Computed values

| Crystal | Space group | System | Functional | Formation energy per atom [eV atom⁻¹] | lab value |
|---|---|---|---|---|---|
| Pd3Ge2O5 | Pmn21 | - | r²SCAN | -1.05 | - |
| Mn3TiTc2O9 | Cc | - | r2SCAN+U | -2.17 | - |
| La2SiN2S2 | Pmmn | - | r2SCAN+rVV10 | -1.73 | - |
| Cu4VO4 | I-4m2 | - | r2SCAN+U | -1.04 | - |
| Ti6CuGa | Pmna | - | r²SCAN | -0.20 | - |
| ScAg3GaBi3 | P3m1 | - | r2SCAN+rVV10 | -0.16 | - |
| Ti16Os3Cu3Te2 | C2/m | - | HSE06+D3 | -0.32 | - |
| Sc4ZrN2 | C2/m | - | r²SCAN | -1.24 | - |
| V4MnNi10 | Immm | - | r²SCAN | -0.20 | - |
| TiWN2 | Imm2 | - | r²SCAN | -1.15 | - |
| BiPtRh2O6 | Cmmm | - | r²SCAN | -0.98 | - |
| CoSb2Te5 | P3 | - | r2SCAN+rVV10 | -0.12 | - |
| ZnZrO3 | P21 | - | r²SCAN | -2.85 | - |
| silicon(IV) oxide | I-43m | - | r2SCAN+rVV10 | -3.01 | SiO2 (alpha quartz, P3121): formation enthalpy -910.94 kJ/mol |
| HfNb4C5 | I4/m | - | r²SCAN | -0.73 | - |
| Li2Y2FeS5 | P3m1 | - | r²SCAN | -1.77 | - |
| Bi4Co3IO14 | Cm | - | r2SCAN+U | -1.06 | - |
| NaMoO2 | R-3m | - | r2SCAN+U | -1.98 | - |
| PtIn2Te5 | R-3m | - | r2SCAN+rVV10 | -0.38 | - |
| CaIn2TiO6 | R3 | no spin | r²SCAN | -2.62 | - |
| K4V7CuAs8 | C2 | - | r²SCAN | -0.56 | - |
| Co3NiAlSi3 | P1 | - | r²SCAN | -0.51 | - |
| Y2Mo3N6 | Pbcn | - | r²SCAN | -1.22 | - |
| Cs3AuIn6 | Pm-3m | - | r²SCAN | -0.21 | - |
| spinel-type Fe2AlO4 | - | - | r2SCAN+U | -2.19 | - |
| AgCu2Se2 | Pmma | - | r2SCAN+rVV10 | -0.13 | - |
| Ti3Te7 | C2/m | - | r2SCAN+rVV10 | -0.72 | - |
| MnCo2Ir | Pmmm | - | r²SCAN | -0.15 | - |
| Mg3Mo | P-3m1 | - | r²SCAN | 0.29 | - |
| NbMnSi | Pnma | - | r²SCAN | -0.61 | - |
| SbO2F | C2/c | - | r²SCAN | -1.69 | - |
| half-Heusler MnNiAs | - | - | r²SCAN | -0.41 | - |